DFT results

According to r2SCAN+rVV10, CsTa20Te3Se5 [Cm] has a magnetic moment of 0.00 μ_B/atom.

At the r2SCAN level, Lu2 O4 S5 Th1 Zn4 [I-4m2] shows a magnetic moment of 0.00 μ_B/atom.